Simulation summary

the second intermediate in the aqueous cleavage of the Ga-P bond of Ga(OH)2(H2O)-PH2 (a cluster model of GaP) by HF, 1 further explicit water, etchant at 1 mol/L, a path on which the metal first binds the new group; at this point: with the bond whole and a new group other than water on the metal | B3LYP-D4/C-PCM | angle between the new bond and the bond to the leaving group: 86 degrees
amorphous mixed oxide of indium, gallium and zinc in the atomic proportions 1:2:1, O atom (bonded to 1 Ga and 2 Zn; 3.28 Å from the defect) at an O vacancy holding one H (charge +1; as H on metal; the missing O was bonded to 1 In and 2 Ga; nearest metals Ga at 1.7 Å, In at 2.7 Å, Ga at 2.9 Å, Ga at 3.0 Å and Zn at 3.1 Å) | r2SCAN (remark: such values missed their lab check; a learned potential made the glass) | quadrupole coupling C_Q of ¹⁷O: 5.22 MHz | field-gradient asymmetry η: 0.84
amorphous HfO2 on amorphous InGaZnO4, Ga atom (bonded to 4 O at 1.80 to 1.90 Å; 2.4 Å from the defect's centre; 6.8 Å into the amorphous InGaZnO4 from the interface) at an O vacancy with added 2 H (charge +4; 5.5 Å into the amorphous InGaZnO4 from the interface) in a stack | r²SCAN ΔSCF on HSE06 geometries (remark: atoms' shifts narrowly missed their lab check; one small model of the interface; includes a wider rearrangement of the stack; atoms move off their sites; the passivant doesn't stay bonded at the defect) | core-level Ga 2p binding-energy shift (relative to the mean line inside the amorphous InGaZnO4 without the defect): 0.84 eV
rhombohedral barium metatitanate [R3m], vanadium substituting for Ti, chemical potentials referenced to the elemental phases | rev-vdW-DF2 with HSE06 band edges (remark: not checked against measurements) | formation energy with Fermi level in mid gap: 1.65 eV | most stable charge with Fermi level in mid gap: 1 e